Crystal	Symmetry	Method	Result
Rb2CdPu3O12 (rubidium cadmium plutonium oxide)	P-1	r2SCAN+U	net spin moment (with spin-orbit coupling) 1.88 μB per formula unit
RbBiP2S6	P21	r2SCAN+rVV10	electron effective mass 5.10 m_e
MgBeH4	I41/amd	r²SCAN	electron effective mass 0.45 m_e
intermetallic Ba4AlSn3	Pmm2	r²SCAN	magnetic moment 0.07 μB/atom
C16H18NO3P	P-1	r2SCAN+rVV10	field gradient Vzz (P) -5.67 ×10²¹ V/m²; field gradient's asymmetry (P) 0.61; field gradient Vzz (N) -9.36 ×10²¹ V/m²; field gradient's asymmetry (N) 0.31; quadrupole coupling size (N) 4.63 MHz; highest NQR line (N) 3.83 MHz
intermetallic Sr2Ca6Pd	Fm-3m	r²SCAN	log moment slope with log volume 1.28; hydrostatic bulk modulus 17.8 GPa
intermetallic Nb2NiIr5	Amm2	r²SCAN	colour CIELAB (L*) 80; colour CIELAB (a*) 0.00; colour CIELAB (b*) -3; colour CIELAB (C*) 3
ZnAl4S7 (zinc aluminum sulfide)	Pmn2_1	r2SCAN+rVV10	distance to the next valence band 0.00 eV
KEr2CuS4 (potassium erbium copper sulfide)	Cmcm	r²SCAN	electron effective mass 0.64 m_e
intermetallic ScZr4Ru	C2/m	r²SCAN	field gradient Vzz (Sc) 1.37 ×10²¹ V/m²; field gradient's asymmetry (Sc) 0.89; quadrupole coupling size (Sc) 7.27 MHz; highest NQR line (Sc) 1.43 MHz; field gradient Vzz (Ru) 7.76 ×10²¹ V/m²; field gradient's asymmetry (Ru) 0.19
LaBi2Cu2O4Te2	I4/mmm	r2SCAN+rVV10	states at the Fermi level 0.18 per eV per atom
C24H26N4O6S2	P-1	r2SCAN+rVV10	field gradient Vzz (S) -1.48 ×10²¹ V/m²; field gradient's asymmetry (S) 0.97; quadrupole coupling size (S) 2.48 MHz; highest NQR line (S) 1.42 MHz
intermetallic Sr2IrPt3Al4	P-4m2	r²SCAN	elastic constant (C11) 167 GPa; elastic constant (C12) 80.3 GPa; elastic constant (C13) 87.9 GPa; elastic constant (C33) 149 GPa; elastic constant (C44) 48.4 GPa; elastic constant (C66) 46.0 GPa
K2Cu2NpTe4 (potassium copper neptunium telluride)	C2/m	r2SCAN+rVV10	distance to the next valence band of its spin 0.33 eV
La2Pt6Si	P-3m1	r²SCAN	nearest neighbours (Pt–Si) 2.46 Å; nearest neighbours (La–Pt) 2.97 Å
intermetallic BaAu2In2	I4/mmm	r²SCAN	formation energy -0.65 eV/atom
intermetallic CaCuAl3	Pnma	r²SCAN	quadrupole coupling size (Cu) 4.71 MHz; highest NQR line (Cu) 2.49 MHz
intermetallic Nb2V2CoNi	Amm2	r²SCAN	quadrupole coupling size (Ni) 11.7 MHz; highest NQR line (Ni) 6.76 MHz
Fr2LiTlF6 (francium lithium thallium fluoride)	Fm-3m	r²SCAN	formation energy -2.62 eV/atom
intermetallic WPd4Ag	Pmmm	r²SCAN	wavelength (dip in reflectance) 580 nm; reflectance (dip in reflectance) 62 %
YPt2AlSi	P4/nmm	r²SCAN	resistivity times mean free path along worst axis 21.1 ×10⁻¹⁶ Ω m²
intermetallic V3Rh2Pt	P4/mmm	r²SCAN	nearest neighbours (V–Rh) 2.64 Å; nearest neighbours (Pt–Pt) 2.72 Å
Mn2Fe3W(PO4)6	R3	r2SCAN+U	electron effective mass 20.00 m_e
intermetallic Y3Ir2PdSn3	P-62m	r²SCAN	interband ε2 (0.5 eV) 36; interband ε2 (0.75 eV) 21; interband ε2 (1 eV) 17; interband ε2 (1.25 eV) 25; interband ε2 (1.5 eV) 29; interband ε2 (2 eV) 16